Simulation summary

When an ordered monolayer of the carboxylic acid C13H26O2 (R-COOH → RCOO* + ½ H2, R = dodecyl) on unmodified cobalt (0001) (coverage 5.44 molecules nm⁻², 2 per surface cell) is calculated with BEEF-vdW on rev-vdW-DF2 geometries (remark: not checked against measurements; uncertain by about 0.2 μB), the change in the ferromagnetic slab's spin moment on coating is 0.0 μB per molecule.